Within PBE0-D3(BJ)/SMD//B3LYP-D4, the splitting of the silicon–oxygen bond of Si(OH)3-OGe(OH)3, a cluster mimicking the oxide formed from SiGe, by a water molecule in aqueous solution (3 additional explicit water molecules, pure water, associative mechanism) (remark: this method missed its lab check; the change with temperature is unreliable) is found to have a base-10 logarithm of the per-bond Eyring rate (s⁻¹) in neat water at 80 °C of 0.5 and a base-10 logarithm of the per-bond Eyring rate (s⁻¹) in neat water at 160 °C of 0.7.

the reaction SiCl2N(CH3)2* → N(CH3)2* + SiCl2* on Ru/Si-terminated CsCl-type RuSi(110) was studied in rev-vdW-DF2 (remark: this method missed its lab check), where its activation energy from the adsorbed reactant equals 0.99 eV.

Within rev-vdW-DF2//r2SCAN+rVV10, the reaction Si4H10(g) → Si2H5* + Si2H5* (dissociative adsorption) at the two atoms of one dimer (bare Ge and bare Ge) on H/Ge(001)-(2×1), H-covered everywhere but the reaction site (in-plane supercell area 2.56 nm²) (remark: not checked against measurements) is found to have an energy of adsorption before reaction, with negative values for bound states of -0.61 eV and a ΔE_rxn from the separated reactants to the product of -1.96 eV.

electron-attachment-induced OH loss from gas-phase TaO2(OH) giving TaO2⁻ was studied in B2GP-PLYP-D3(BJ)//ωB97X-D3(BJ) (remark: not checked against measurements), where its thermodynamic energy threshold E_thr at 0 K equals 2.75 eV.

Br-atom loss on electron ionization of gaseous HfCl2Br (products: HfCl2⁺ + Br + 2 e⁻) was studied in r2SCAN-D4//ωB97X-D3(BJ) (remark: not checked against measurements), where its thermodynamic energy threshold E_thr at 0 K equals 12.10 eV.

a 5-layer stack of WSe2 in AbA CaC BcB CbC BcB stacking (stacking written from the bottom layer up, anion sites capitalized) was studied in HSE06 on r2SCAN+rVV10 geometries (remark: not checked against measurements), where its E_CBM at wave vector 0.53 × ΓK w.r.t. the vacuum above the top surface equals -3.610 eV, its CBM weight on layer 1 from the bottom equals 2 %, its CBM weight on layer 2 from the bottom equals 12 %, its CBM weight on layer 3 from the bottom equals 33 %, its CBM weight on layer 4 from the bottom equals 37 % and its CBM weight on layer 5 from the bottom equals 15 %.

Within B3LYP-D4/C-PCM, the second transition state in the aqueous cleavage of the Hf-O bond of Hf(OH)3-OTi(OH)3 (a cluster model of doped or mixed HfO2) by HCl (3 further explicit waters, etchant at 1 mol/L, its parts already together, a path on which the metal first binds the new group; at this point: H transfer) is found to have a Hf–O distance to the leaving group of 2.196 Å and a magnitude of the imaginary frequency ν‡ of 647 cm⁻¹.

Within r2SCAN, a Ga atom (neighbours O at 1.84, 1.87 and 1.89 Å; H at 1.52 Å; nearest metal Zn at 2.97 Å; 1.52 Å from the defect) at an O vacancy holding one H (charge -1; as H on metal; the missing O was bonded to 1 In, 1 Ga and 2 Zn; nearest metals Ga at 1.2 Å, Ga at 1.7 Å, Ga at 2.8 Å, Zn at 3.0 Å and In at 3.3 Å) in amorphous InGaZnO4 (cooled at 3 K/ps) (remark: such values missed their lab check; a learned potential made the glass; it may ionize in a larger cell; metals trap two of the electrons, and in HSE06 such forms are almost never as stable as charge +1) is found to have a C_Q(⁷¹Ga) of -28.2 MHz and an asymmetry parameter η of the electric field gradient tensor of 0.85.

Antisite mixing between the sublattices of tetragonal Ru2Al3 (space group #139) (degree of long-range order η = 0.75, 1 for perfect order, 0 for a random alloy) was studied in PBEsol, where its typical Ru–Ru nearest-neighbor distance equals 2.76 Å, its typical distance d(Ru–Al) to the closest Al atom equals 2.49 Å and its typical Al–Al nearest-neighbor distance equals 2.66 Å.

Within HSE06, Mg on Al's site next to interstitial H in theta-Al2O3 (space group C2/m) (in its lowest form at each charge) (remark: the pair may not be bound; not checked against measurements) is found to have a (0/2-) level relative to the valence band maximum of 4.98 eV, a pressure coefficient of ε(0/-2) − EV of 15 meV/GPa and a d(EC − ET)/dp, 0/-2 level of 31 meV/GPa.

The etch step CCl4(g) → CCl (on 1 Ir) + Cl (on 1 Ir) + 2 Cl (each on 3 Ir) (CCl4 breaking its C-Cl bond) on bare Ir(111) surface (1.02 nm² slab cell) was studied in r2SCAN+rVV10 (remark: not checked against measurements), where its energy of adsorption before the reaction step (negative if bound) equals -0.91 eV and its ΔE from the separated reactants to the product equals -3.99 eV.

removal of a neutral OH fragment from RhO(OH)2⁺ in vacuum to leave RhO(OH)⁺ was studied in ωB97M-V//ωB97X-D3(BJ) (remark: not checked against measurements; a ground state's spin is unsure), where its dissociation energy at 0 K equals 2.11 eV.

One triplet O2 molecule in OSG network (SiCOH) of composition Si27C18O45H54 with 1.5 silicon atoms per CH3 group (at the transition state in the bottleneck of one simulation cell, centered 1.9 Å from the nearest atom of the unperturbed glass, shortest contact O···H 2.31 Å) was studied in r2SCAN+rVV10 (remark: the glass is a bond-switching model; the search can miss sites where the gas takes an electron or reacts; the gas only turns or shifts at the saddle; the top is approximate, as no saddle converged), where its maximum guest harmonic frequency in the frozen-host approximation equals 1630 cm⁻¹, its 2nd highest harmonic frequency of the guest (host atoms fixed) equals 130 cm⁻¹, its guest harm. vib. freq. (3rd highest, glass fixed) equals 110 cm⁻¹, its 4th highest harmonic frequency of the guest (host atoms fixed) equals 100 cm⁻¹ and its 5th highest harmonic frequency of the guest (host atoms fixed) equals 80 cm⁻¹.

The ligand transfer F* + B(CH3)3 → CH3* + BF(CH3)2, which hands CH3 to a top Hf atom (originally bonded to 6 F) on HfF4(100) (1.52 nm² cell) was studied in r2SCAN+rVV10, where its Bader charge of the reacting Hf atom at the transition state equals 2.82 e, its Bader charge of the reacting F atom at the transition state equals -0.83 e, its Bader charge of the reacting B atom at the transition state equals 2.12 e and its Bader charge of the reacting C atom at the transition state equals -0.53 e.

Within HSE06 on r2SCAN geometries, an O atom (bonded to 3 In and 1 Zn at 1.97 to 2.20 Å) in amorphous In-Ga-Zn-O (In:Ga:Zn = 10:1:1) (defect-free, melt-quenched sample 2) (remark: such values missed their lab check; a learned potential made the glass) is found to have a C_Q(¹⁷O) of 1.44 MHz.

Within optB88-vdW//rev-vdW-DF2, the reaction N2H4* + Br* → NH2NH* + HBr* on Mo(110) precovered with 5.3 Br per nm² (slab cell with a surface area of 1.12 nm²) (remark: not checked against measurements; the layer rearranges into a higher form than its reference, and a lower one may exist) is found to have a ΔrE for separately adsorbed species of 1.06 eV.

An O atom (neighbours Ga at 1.82 Å (which has 4 O), Ga at 1.84 Å (4 O), Zn at 2.12 Å (4 O); 2.24 Å from the defect) at an O vacancy (charge +2; the missing O was bonded to 1 Ga and 3 Zn; nearest metals Zn at 1.9 Å, Zn at 2.4 Å, Ga at 2.8 Å, Zn at 3.0 Å and Zn at 3.1 Å) in amorphous In-Ga-Zn oxide (In:Ga:Zn = 1:3:6) was studied in r2SCAN ΔSCF (remark: not checked against measurements; a learned potential made the glass; without the cell's charged background, about 0.2 eV higher per unit of positive charge), where its O 1s chemical shift in binding energy, referenced to the average of all O sites in the defect-free film equals 0.50 eV.

Within HSE06, interstitial H near the amorphous-SiO2-on-amorphous-InGaZnO4 interface (model 2) (0.4 Å inside a-SiO2 from interface 2, coordinated by 1 O (q = +1) or 1 Zn (q = -1), EF = EV of a-InGaZnO4, H2 molecule reference) (remark: one site in one model; its depth differs with its charge; not checked against measurements) is found to have a formation energy of the defect with charge q = +1 of -3.40 eV and a formation energy of the defect with charge q = -1 of 3.44 eV.

the second reaction intermediate (IM2) in the aqueous-phase Si–N scission of the SiCN model cluster Si(NH2)3-N(CH3)SiH3 by HF (3 further explicit waters, etchant at 1 mol/L, associative path; at this point: adduct) was studied in ωB97M-V/SMD//B3LYP-D4, where its Si-N Wiberg bond order (bond to the leaving group) equals 0.54, its charge of the central Si in Knizia's intrinsic atomic orbital scheme equals 1.76 e, its IAO partial charge of the leaving nitrogen atom equals -0.84 e and its Wiberg bond index of the newly formed Si–F bond equals 0.47.

Interstitial N in wurtzite GaN (space group P63mc) (charge 0, Cs symmetry, local vibrational mode: the 3rd highest of 4, in a phonon gap) was studied in RPBE at r2SCAN's lattice (remark: its lab check passed, but had no case like this), where its mode frequency (harmonic) equals 437 cm⁻¹.

Within optB88-vdW//rev-vdW-DF2, MoO(NH)Cl2* dissociation to MoONCl2* and H* on the Mo/N termination of β-Mo2N(001) (remark: the same calculation in rev-vdW-DF2 missed its lab check) is found to have an activation energy from the adsorbed reactant of 1.22 eV.

A Cl atom (in ClGa; bonded to Ga) of reacted GaCl3 (split into ClGa (on Ru) and 2 × Cl (on Ru)) on pristine Ru(0001) (coverage 0.99 × 10¹⁴ cm⁻²) was studied in PBEsol ΔSCF on r2SCAN+rVV10 geometries (remark: its lab check passed, but had no case like this; other products may be lower; a charge-transfer final state, so the main line may lie higher), where its Fermi-referenced Cl 2p3/2 XPS binding energy calibrated to a single measured peak equals 198.31 eV.

Within HSE06+rVV10 on r2SCAN+rVV10 geometries, one Ni atom on free-standing monolayer 1T-PtS2 with two S vacancies, one in each face and as close as they can be (remark: not checked against measurements; the empty opening is metastable; assumes that the spin changes freely; leaving the opening costs more) is found to have an out-of-plane migration barrier through the layer from the landing site of 0.67 eV.

Within r2SCAN+rVV10//rev-vdW-DF2, adsorbed SiH2F2 on Si-terminated CoSi2(111) (remark: the same calculation in rev-vdW-DF2 missed its lab check) is found to have an adsorption energy (negative values indicate binding) of -0.24 eV and an E_form (ref. HF(g), SiH4(g), H2(g)) of -2.84 eV.

cubic elemental silicon (Si) (space group #227) (under uniaxial compression along [111], all other stress components relaxed) was studied in HSE06 on r2SCAN geometries (remark: not checked against measurements; a rough estimate, from a coarse k-mesh), where its ideal compressive strength (estimated at the r2SCAN peak strain) equals 29.0 GPa.

Within transition-state theory on rev-vdW-DF2//r2SCAN+rVV10, the reaction Hf(MeCp)2Me(OMe) → C14H19HfO* + H* (by C-H scission; Hf(MeCp)2Me(OMe) = methoxo(methyl)bis(methylcyclopentadienyl)hafnium) on bare Cu(111) surface (surface cell area 1.48 nm², p = 10 Pa) (remark: this method missed its lab check on sticking probabilities) is found to have an Arrhenius activation energy for reaction from the adsorbed state (250 °C) of 1.20 eV, a base-10 logarithm of the unimolecular rate constant from the adsorbed state in s⁻¹ at 250 °C of -0.7, a log10(k_rev/s⁻¹) at 250 °C of 4.1 and a log10 γ (γ = reaction probability per collision) at 250 °C of -10.9.

Substitutional Ir on the Al site in 2H-aluminium nitride was studied in DD-RSH-CAM (remark: a charge may not be stable), where its lowest charge state that is stable equals -4 e.

Within PBE0-D3(BJ)/SMD//B3LYP-D4, the Ge–H oxidation reaction between the germanium model cluster GeH(GeH3)2-H and HOCl in water (one-step oxidation, [etchant] = 1 M, 3 extra explicit H2O) (remark: this method missed its lab check; B3LYP-D4 and ωB97M-V disagree, so the saddle may be misplaced; ωB97M-V's barriers for Ge and SiGe are far above those from measured etch rates) is found to have a free energy of activation ΔG_act (25 °C, max. rise from reactants or any prior minimum) of 93.3 kJ mol⁻¹ and a log10 of the per-bond transition state theory rate in s⁻¹ at 25 °C in 1 M etchant of -3.6.

Randomly distributed Al_Ti substitutional defects in hexagonal titanium (Ti) (space group #194) (N_defects/N_sites = 3.1/100) was studied in PBEsol, where its DOS at EF equals 0.92 states/(eV atom).

monoclinic (P21/c) Hf0.5Zr0.5O2 with S on 3.12% of the anion sites (stress-free, one quasi-random Hf16Zr16O62S2 cell) was studied in r2SCAN+rVV10, where its average Born effective charge of Hf equals 5.24 e, its average Born effective charge of Zr equals 5.24 e, its average Born effective charge of O equals -2.64 e and its average Born effective charge of S equals -1.96 e.

Within optB88-vdW on rev-vdW-DF2 geometries, an ordered monolayer of the alcohol C10H5F17O (R-OH → RO* + H*, R = 1H,1H,2H,2H-perfluorodecyl, H* on a surface anion) on bare (001) surface of the monoclinic polymorph of WO3 (2-molecule cell, 3.69 molecules/nm²) (remark: this kind of calculation missed its lab check; such changes were mostly too negative; protons moved, so the layer isn't quite the equation's product) is found to have a work function change upon coating (vacuum level shift, no band bending) of -0.40 eV.

Within r2SCAN with HSE06 band edges, substitutional Sn on the Sr site in tausonite (strontium titanium trioxide) (remark: a further charge may be stable) is found to have an upper limit of the stable charge-state range of 2 e and a lowest charge state that is stable of 0.00 e.